Zr on Hf's site next to Zr on Hf's site in monoclinic HfO2 (P21/c) (net spin 0 μB at charge 0 and 1 μB at charge -1) was studied in HSE (remark: the host also self-traps holes; such energies were too low in their lab check), where its vertical luminescence energy for valence-band hole capture, initial defect charge -1 equals 4.57 eV.

Within HSE, Mg_Se point defect in suspended monolayer 2H-WSe₂ (remark: such values missed their lab check) is found to have a (+1/0) CTL above the VBM of 0.43 eV, a (+1/0) CTL below the CBM of 1.64 eV, a position of the +1/0 defect transition level relative to E_vac of -5.04 eV, a (0/−1) CTL above the VBM of 1.68 eV, a (0/−1) CTL below the CBM of 0.40 eV and a position of the 0/-1 defect transition level relative to E_vac of -3.80 eV.

the third transition state in the aqueous cleavage of the Si-H bond of SiH2(OH)-H by OH⁻ (3 further explicit waters, etchant at 1 mol/L, associative path; at this point: H transfer) was studied in B3LYP-D4/C-PCM, where its Si–H(leaving group) distance equals 3.386 Å and its magnitude of the imaginary vibrational frequency equals 1230 cm⁻¹.

F + Hf(CH₃O)₄ → HF + Hf(CH₃O)₃(HCHO) (abstraction, gas phase) was studied in PW6B95-D3(BJ)//ωB97X-D3(BJ) (remark: the same calculation in ωB97M-V missed its lab check on activation energies; the saddle lies below the separated products), where its ΔH‡(298 K) relative to separated reactants on the doublet surface equals -182.9 kJ mol⁻¹.

The recoil ejection of Ga from the surface of bare GaN(101̄0) slab (kick along the outward normal to the Ga atom, which has 3 Ga-N bonds to the surface and lies 0.26 Å below the highest atom, 0.99 nm² cell at 0 K, one trajectory after a recoil of 10.3 eV) was studied in r2SCAN molecular dynamics, where its vertical rise Δz of Ga at 98.93 fs equals 3.55 Å, its vertical rise Δz of Ga at 121.38 fs equals 4.03 Å and its vertical rise Δz of Ga at 146.64 fs equals 4.51 Å.

The reaction O-H* + Ni(acac)2 → O-Ni(acac)* + Hacac (first ligand exchange) on hydroxylated α-Al2O3(0001), with 15.3 bridging OH per nm² (1.37 nm² cell) was studied in RPBE//r2SCAN+rVV10 (remark: r2SCAN+rVV10 missed its lab check on barriers; a spin crossing wasn't calculated), where its energy of the transition state above the separated reactants equals 2.18 eV and its energy barrier of the reverse surface reaction, from adsorbed products equals 0.38 eV.

Within HISS, defect complex of an oxygen vacancy and an added nitrogen atom near the a-SiO₂/a-InGaZnO₄ heterointerface (model 2) (0.5 Å into the amorphous InGaZnO4 from interface 1) (remark: one site in one model; includes a wider rearrangement of the stack; a lower structure may be missing; the passivant doesn't stay bonded at the defect; an unsure charge correction; not checked against measurements) is found to have a detachment energy of nitrogen as a free atom when the Fermi level lies at the valence band edge of amorphous InGaZnO₄ of 7.86 eV.

Within HSE06-D3(BJ) on r2SCAN+rVV10 geometries, a single N atom on suspended graphene containing a double vacancy (remark: barely checked against measurements) is found to have an atomic binding energy at the strongest binding site (free-atom reference, exothermic positive) of 7.41 eV, a formation energy at the deepest site with ½ N₂ as reference of -2.54 eV and an energy relative to an adatom on the pristine sheet, at its deepest site of -7.00 eV.

The etch step (*Ge)GeBr3 → *GeBr + GeBr2(g) (GeBr2 leaving; once the site has reacted with 2 Br2) on Br-terminated Ge(100)-(2×1) (one Br per dimer atom) (1.28 nm² cell) was studied in HSE06-D3(BJ)//r2SCAN+rVV10 (remark: r2SCAN+rVV10 missed its lab check on barriers; a state is metallic, and so sensitive to the k-mesh; includes the strain of a crowded layer; may include the relief of strain in an etched pit; other bonds change too; the group first parts from its back bond; the path was followed in a higher electronic state), where its activation energy E_a of the reverse reaction from an intermediate equals 1.05 eV.

the AbC BcA stacking configuration of the parallel CdCl₂-on-SnSe₂ bilayer (sites lettered from the bottom, anions in capitals, strained to a common lattice) was studied in rev-vdW-DF2 with spin-orbit coupling (remark: not checked against measurements), where its E_VBM(Γ) − E_vac (top side) equals -6.035 eV, its layer-resolved VBM weight (layer 1, numbered bottom to top) equals 100 %, its layer-resolved VBM weight (layer 2, numbered bottom to top) equals 0.00 %, its conduction band minimum at M relative to the top vacuum level equals -5.407 eV, its proportion of the conduction-band-edge state localised in layer 1 from the bottom equals 99 % and its proportion of the conduction-band-edge state localised in layer 2 from the bottom equals 1 %.

HfS2 (P-3m1) with Cl on 2.08% of the S sites (6.2×10²⁰ cm⁻³) (bulk layered crystal, periodic array of neutral dopants, at the undoped r2SCAN+rVV10 lattice, site symmetry 3m) was studied in r2SCAN+rVV10 (remark: not checked against measurements), where its average bond length around Cl equals 2.689 Å, its distance of Cl from the ideal lattice position equals 0.00 Å and its average distance from the original host atom to its nearest neighbors before substitution equals 2.539 Å.

Mo impurity in trigonal Ni₂Al₃ (P3̄m1, No. 164) (rich limits set by the pure elements or spontaneous vacancies, ignoring other compounds) was studied in RPBE on r2SCAN geometries (remark: the same calculation in r2SCAN missed its lab check; this route is in doubt), where its equilibrium activation energy for diffusion by the Ni vacancy mechanism, relative to its most stable site (Ni-rich limit) equals 5.07 eV, its Q (V_Al mechanism, equilibrium, Ni-rich, from the most stable site) equals 2.59 eV, its Q (V_Ni mechanism, equilibrium, Al-rich, from the most stable site) equals 1.89 eV and its equilibrium activation energy for diffusion by the Al vacancy mechanism, relative to its most stable site (Al-rich limit) equals 4.37 eV.